cubic GaAs, S dopant on an As site complexed with an O dopant on an As site (SAs–OAs), charge +1, spin 1/2, about Cs symmetry, nucleus: As with 4 Ga at 2.45 to 2.46 Å, 6.23 Å from the atom with the most spin, mean of 2 alike by HSE06 (remark: this charge is never the stable one; rough, as it's sensitive to the k-mesh) => C_Q(⁷⁵As) -6.30 MHz, EFG asymmetry parameter η 0.44